DFT results

[DFT-r2SCAN] monoclinic vanadium iron sulfide VFe5S8 (Pm), pressurized to 20 GPa: density of states within about 0.4 eV of the Fermi energy = 0.489 states/eV per atom
[SCAN] orthorhombic AsB2Ga2In2Sb5 (Pmm2), pressurized to 4.5 GPa: density of states within about 0.4 eV of the Fermi energy = 0.050 states/eV per atom